DFT results

compound & space group & case & method & remark & result & experimental value \\
\hline
Cu2CdSnSSe3 & Cm & Te substituting for Se (site 2 of 2), 1 in 12 & r²SCAN0 & - & calculated HOMO-LUMO gap 1.706 eV & - \\
sulphotsumoite (Bi$_3$Te$_2$S) & - & bismuth-site niobium (next to 3 S), 1 out of 18 & hybrid DFT (HSE06) & - & calculated HOMO-LUMO gap 0.117 eV; total magnetization of the cell 2 μB; maximum atom-resolved spin moment 1.014 μB & - \\
monoclinic InGa$_4$NAs$_4$ & Cm & neutral arsenic vacancy (site 4 of 4), 30-atom host supercell & hybrid DFT (HSE06) & doubtful: the moment doesn't fit the electron count, so bands are partly filled on this k-mesh & calculated HOMO-LUMO gap 0.000 eV; total magnetization of the cell 0.750 μB; maximum atom-resolved spin moment 0.045 μB & - \\
hexagonal InAl$_2$P$_2$As & P6$_3$mc & arsenic-site germanium, 1 out of 8 & DD-RSH-CAM & - & calculated HOMO-LUMO gap 0.000 eV & - \\
ZrSeTe & - & isolated sheet & DFT (r2SCAN) & - & calculated HOMO-LUMO gap 0.193 eV & - \\
Sb4Te3 & R-3m & Bi substituting for Sb (6-fold site), 1 in 28 & PBEsol+D3 & - & calculated HOMO-LUMO gap 0.000 eV & - \\
cubic lutetium(III) fluoride & Pm-3m & neutral copper at an interstitial site, 32-atom host supercell & r²SCAN0 & - & calculated HOMO-LUMO gap 2.584 eV; total magnetization of the cell 1 μB; maximum atom-resolved spin moment 0.561 μB & - \\
trigonal YSc$_3$C$_2$S$_2$ & P3m1 & neutral sulfur vacancy (next to 6 Sc), 32-atom host supercell & GAM & - & calculated HOMO-LUMO gap 0.000 eV & - \\
In4Ga3Sb7 & I-4m2 & neutral In vacancy (site 2 of 2), 28-atom cell & r²SCAN+D3(BJ)-ATM & - & calculated HOMO-LUMO gap 0.000 eV & - \\
stannite CZGeS & I-42m & zinc-site indium, 1 out of 5 & DFT-LDA & - & calculated HOMO-LUMO gap 0.000 eV; calculated widest band gap in the vicinity of the Fermi level 0.250 eV & undoped Cu2ZnGeS4 (stannite, I-42m): band gap 2.25 eV (300 K, direct) \\
MgHOF & Pnma & P substituting for O, 1 in 8 & DFT (PBEsol) & - & calculated HOMO-LUMO gap 0.247 eV & - \\
trigonal In$_2$Al$_4$As$_3$Sb$_3$ & P3m1 & arsenic-site phosphorus (site 1 of 3), 1 out of 9 & DFT (PBEsol) & - & calculated HOMO-LUMO gap 0.000 eV & - \\
tetragonal Ba$_3$Hf$_2$O$_7$ & I4/mmm & hafnium-site vanadium, 1 out of 4 & RS-DDH & - & calculated HOMO-LUMO gap 3.409 eV; maximum atom-resolved spin moment 0.980 μB & - \\
rhombohedral HfSeH$_2$ & R3m & neutral hydrogen vacancy (site 2 of 2), 32-atom host supercell & DD-PBE0 & - & calculated HOMO-LUMO gap 0.000 eV & - \\
monoclinic SnGe$_4$S$_4$Te & Cm & neutral sulfur vacancy (site 1 of 4), 30-atom host supercell & hybrid DFT (HSE06) & - & calculated HOMO-LUMO gap 0.000 eV & - \\
cubic SiC$_2$N$_4$ & Pn-3m & carbon-site beryllium, 1 out of 16 & revPBE0 & - & calculated HOMO-LUMO gap 1.904 eV; total magnetization of the cell 2 μB; maximum atom-resolved spin moment 0.664 μB & - \\